Computed values

CNiRuTa4 (F-43m, cubic) by r2SCAN → largest atomic moment 0.33 μB, magnetisation 0.00 T, size of the spin polarisation at Fermi level 0.00 %, lead of parallel spins over the best other order -13 meV per magnetic atom
Sr2CaSn2O7 (Cmc21) by G0W0 with spin-orbit coupling → calculated band gap 5.0 eV
C4Hf2ScTa (P4/mmm, tetragonal) by the RPA on the rivals' mixture (on r2SCAN's orbitals) → energy above the rivals' mixture by the RPA 67 meV per atom
BiO7VW (P-1, triclinic) by HSE06 → calculated least direct gap 3.27 eV, calculated band gap with spin-orbit coupling 3.05 eV
Sb2SnTe4 (R-3m, rhombohedral) by r2SCAN → net moment 0.0 μB per atom
BaGa2Nb2O12Sr3 (P4/nmm, tetragonal) by r2SCAN → energy of formation -3.0 eV per atom
Ge2Hf (Fddd, orthorhombic) by r2SCAN → mean energy of a set of vacancies 1.91 eV
CdTe (P6422) by r2SCAN+rVV10 → bulk modulus 48 GPa [experimental value: CdTe (F-43m): bulk modulus 42.1 GPa]